First-principles data

formula & symmetry & system & method & remark & result \\
\hline
CoNiSi4 & R-3m & -1% biaxial strain in the (10-10) plane & GFN1-xTB (tight binding) & - & strain energy per atom 1.355 meV/atom; mean in-plane stress σ$_∥$ (positive = tensile) -1.555 GPa \\
YFe2B2 & I4/mmm & -1.5% biaxial strain in the (100) plane & DFT (LDA) & - & DOS near E$_F$ (about ±0.2 eV) 0.740 states/eV per atom; spin polarisation near the Fermi level -45.25 %; largest atomic spin magnetic moment 0.752 Bohr magnetons \\
In2GaSb3 & Imm2 & - & DFT (PBEsol) & - & volume 32.5 Å^3/atom \\
Fe$_4$Co$_3$Mn & P4/mmm, tetragonal & - & DFT (PBE) & - & DOS near E$_F$ (about ±0.2 eV) 0.893 states/eV per atom; spin polarisation near the Fermi level -9.58 %; largest atomic spin magnetic moment 2.720 Bohr magnetons \\
WReS$_4$ & P$\bar{6}$m2, hexagonal & - & DFT (PBE) & doubtful: it includes the strain energy of another functional's geometry & formation energy from the elements -0.53 eV atom⁻¹ \\
Ag2CuBi & Pmm2 & - & DFT (PBE) & - & DOS near E$_F$ (about ±0.2 eV) 0.380 states/eV per atom \\
NaBaZrBiO$_6$ & F$\bar{4}$3m, cubic & - & SevenNet-0 (machine-learned potential) & - & formation energy from the elements -2.19 eV atom⁻¹ \\
ZrGeO4 & R-3m & +2.4% shear strain between [1-100] and [0001] & DFT (PBEsol) & - & strain energy per atom 0.677 meV/atom; shear stress 0.357 GPa \\